compound; symmetry; system; functional; bond length N-Sn (at the defect) [Å]
bixbyite In2O3; Ia-3; N on O's site next to Sn on In's site, charge +1, C1 symmetry; PBEsol at r2SCAN's lattice; 2.117